First-principles data

Q: What does r²SCAN give for indium substituting for hafnium (In_Hf) in ferroelectric orthorhombic hafnium(IV) oxide (spin state with total moment 1 μB for defect charge 0 and 0 μB for defect charge -1) (remark: the same atoms are lower as another defect)?
A: The mass-weighted displacement ΔQ between charge states 0 and -1 is 2.50 amu^½ Å and the largest single-atom relaxation between charge states 0 and -1 is 0.12 angstrom.

Q: What does HISS give for Sb on Zn's site in ZnTe (F-43m) (net spin 1 μB at charge 0 and 0 μB at charge -1) (remark: this method missed its lab check)?
A: The (0/-) defect level above the top of the valence band is 1.82 eV and the (0/-) defect level below the bottom of the conduction band is 0.81 eV.

Task: estimate the B3LYP-D4/C-PCM result for the first intermediate in the aqueous cleavage of the B-O bond of B(OH)F-OSi(OH)3 (a cluster model of borosilicate glass) by F⁻ with NH4⁺ (3 further explicit waters, etchant at 1 mol/L, its parts already together, associative path; at this point: adduct).
Answer: B(central)–O(leaving) bond length 1.437 angstrom

Q: What does GGA-PBEsol give for an isolated Ni atom adsorbed on 1L-WS2 at +1.5% biaxial strain (remark: the same calculation in r2SCAN+rVV10 missed its lab check on barriers)?
A: The adatom migration barrier for hopping in the most favorable direction is 0.929 eV.

Q: What does DD-RSH-CAM give for sodium substituting for aluminum (Na_Al) in ordered AlSb0.75As0.25 (P-43m) (ordered alloy)?
A: The ZPL (e⁻ capture at q = -1) is 0.77 eV, the relaxation energy E_rel (electron capture, initial charge -1) is 0.24 eV, the average phonon energy for electron capture in charge state -1 is 23 meV, the Huang–Rhys factor S (lower bound, electron capture, q = -1) is 10.3, the classical barrier for nonradiative electron capture in the -1 charge state is 0.30 eV and the PL peak position for radiative electron capture by the -1 charge state is 0.53 eV.

Task: estimate the r²SCAN result for Ta on Ga's site in zinc-blende GaAs (F-43m) (net spin 0 μB at charge +2 and 1 μB at charge +1).
Answer: mass-weighted displacement ΔQ between charge states +2 and +1 1.33 amu^½ Å and largest single-atom relaxation between charge states +2 and +1 0.04 angstrom

Q: What does RPBE//rev-vdW-DF2 give for the reaction CuH* → Cu* + H* on Al/Cu-terminated η2-CuAl(001) (axes b < c < a) (remark: this method puts whole depositions too far uphill)?
A: The surface reaction energy ΔE, each adsorbate in its own cell is 0.53 eV.

Task: estimate the HSE06 (partly with r²SCAN force constants) + T-matrix and Boltzmann transport result for molybdenum substituting for indium (Mo_In) in w-indium mononitride (charge state +3, free-carrier scattering neglected, defect concentration 1 × 10²⁰ cm⁻³) (remark: the same calculation in r2SCAN missed its lab check on dopants that give free carriers; the defect's scattering is probably a little low; the change in the bonds probably reaches beyond the atoms calculated; from a small supercell, whose images affect the defect strongly).
Answer: mode-averaged phonon-defect scattering rate at ν = 0.5 THz 0.022 ns⁻¹, mode-averaged phonon-defect scattering rate at ν = 1 THz 0.37 ns⁻¹, mode-averaged phonon-defect scattering rate at ν = 1.5 THz 2.2 ns⁻¹, mode-averaged phonon-defect scattering rate at ν = 2 THz 8.7 ns⁻¹, mode-averaged phonon-defect scattering rate at ν = 3 THz 74 ns⁻¹ and mode-averaged phonon-defect scattering rate at ν = 4 THz 95 ns⁻¹